DFT results

formula & space group & theory & nearest neighbours (Cu–Sn) [Å] & nearest neighbours (Cu–Ag) [Å] & nearest neighbours (La–Cu) [Å] \\
\hline
Ag1 Cu4 La2 Sn3 & P-4m2, No. 115 & r2SCAN meta-GGA & 2.53 & 2.60 & 3.36 \\